First-principles data

Formula & Symmetry & Case & Functional & Result \\
\hline
RbBr₃ (rubidium tribromide) & Pnma & - & r2SCAN+rVV10 & magnetic moment 0.0 μB per atom \\
Ga₂Pt₅Hf & I4/mmm & - & r²SCAN & bulk modulus 221 GPa \\
Sr11CaGdBi11Cu12S36 & Pm & - & HSE06 & computed band gap 2.2 eV \\
TiZrSc₃N₅ & I4mm & (110) facet & PBEsol & surface energy 1.4 J/m² \\
ordered Cd₀.₂₅Zn₀.₇₅O & P3m1 & - & HSE06 & formation energy -1.4 eV per atom \\
Be₃Ac₄O₉ & P2₁ & - & r²SCAN & formation energy -3.3 eV per atom \\
SrB₅C₂N₂H₃ & Pc & - & HSE06 & computed band gap 3.1 eV \\
Al₂Ir₆Sc₆BaSb₂ & P4̄m2 & - & r²SCAN & shear modulus 54 GPa; Young's modulus 134 GPa \\